DFT results

amorphous In-Zn oxide (In:Zn = 1:5), Zn atom (bonded to 3 O and 1 H; to 4 O without the defect; 1.74 Å from the defect) at interstitial H (charge -1; as H on metal; nearest metals Zn at 1.7 Å, Zn at 1.7 Å, Zn at 1.7 Å, Zn at 3.3 Å and Zn at 3.4 Å) by DFT (r2SCAN) (remark: such values missed their lab check; a learned potential made the glass; usually not the lowest form at this charge) -> ⁶⁷Zn quadrupole coupling C_Q (eQV_zz/h) -19.4 MHz, quadrupolar asymmetry 0.49